Simulation summary

crystal, space group, case, method, result
wurtzite aluminium phosphide(11-20) surface, -, 15.4 Å thick film, DFT-PBEsol, EA 3.9 eV
Ba2CrF6, Cmce, -, r2SCAN0, maximum spin magnetic moment on a single atom 3.771 μ_B
alpha-cristobalite germanium oxide(100) surface, P41212, 5.0 Å thick film, PBEsol+D3(BJ), EA 4.4 eV
CoCu4Al5, C2/m, "(100) surface, 15.0 Å film", MS0, work function φ 4.1 eV
GaAl4PAs4, Imm2, "(010) surface, 10.0 Å film", DFT (r2SCAN), surface energy γ 0.9 J/m2
Cs2NH5(010) surface, Cm, 4.4 Å thick film, BLYP+D3(BJ), valence band maximum below the vacuum level 2.7 eV
Ca2In8Ga, P4/mmm, "neutral carbon in an interstitial position (C_i), supercell size: 33 atoms, reference: pure elements", DFT (r2SCAN), formation enthalpy 2.3 eV
Bi5Se8(001) surface, F-43m, 17.9 Å thick film, DFT (LDA), density of states within about 0.2 eV of the Fermi energy 0.428 states/eV per atom